Computed values

- HfTi2Rh3 (P4/mmm): DFT (r2SCAN) bulk modulus K 199 GPa
- Ga6RuCa2 (P-3m1): DFT (r2SCAN) atomic volume 18.6 Å³ per atom